Calculated properties

With r2SCAN+rVV10, we obtain for gadolinium dichloride (space group P63/mmc) a magnetic moment per atom of 0.00 μB per atom.
With r2SCAN, we obtain for the Mn-Ga-Al compound MnGaAl (space group P4/nmm) a magnetic moment per atom of 0.00 μB per atom.
Calculations on Mg4(CN2)3(N3)2 (space group R-3m) with r2SCAN yield a magnetic moment per atom of 0.00 μB per atom.
With PBE, we obtain for Sc3AlO6 (scandium aluminum oxide) (space group Cmc21) a magnetic moment per atom of 0.00 μB per atom.
With HSE06, we obtain for CaMn2Sb2 (space group P-3m1) a magnetic moment per atom of 0.00 μB per atom.
Calculations on ilmenite-type magnesium metagermanate with r2SCAN yield a magnetic moment per atom of 0.00 μB per atom.
With PBE, we obtain for zinc gallate spinel a magnetic moment per atom of 0.00 μB per atom.
With r2SCAN+rVV10, we obtain for KReN2 (potassium rhenium nitride) (space group R-3m) a magnetic moment per atom of 0.00 μB per atom.
With HSE06, we obtain for rhombohedral potassium niobate a magnetic moment per atom of 0.00 μB per atom.
Calculations on TlBiPo2 (space group R-3m) with r2SCAN+rVV10 yield a magnetic moment per atom of 0.00 μB per atom.
Calculations on CrGeO4 (space group C2/m) with r2SCAN+U yield a magnetic moment per atom of 0.33 μB per atom.
Calculations on TiAuB (space group Cmcm) with r2SCAN yield a magnetic moment per atom of 0.00 μB per atom.
Calculations on LiTlMnF6 (lithium thallium manganese fluoride) (space group P312) with r2SCAN+U yield a magnetic moment per atom of 0.00 μB per atom.
Calculations on TlAu2(CN)3 (space group Cm) with r2SCAN yield a magnetic moment per atom of 0.00 μB per atom.
With r2SCAN, we obtain for ZrFeCo (space group Imma) a magnetic moment per atom of 0.93 μB per atom.
With r2SCAN, we obtain for Ni4Co3MnO8 (nickel cobalt manganese oxide) (space group R-3m) a magnetic moment per atom of 0.38 μB per atom.